Compound	Symmetry	Functional	Lowest optical phonon at the zone centre (negative if imaginary) [cm⁻¹]	Mean lattice thermal conductivity at 300 K [W/(m K)]	Lattice thermal conductivity across the c axis at 300 K [W/(m K)]	Lattice thermal conductivity along the c axis at 300 K [W/(m K)]	Mean lattice thermal conductivity at 300 K with a single isotope of each element [W/(m K)]
lanthanum arsenate	I4_1/amd, tetragonal	r²SCAN	88.55	9.233	8.048	11.60	9.243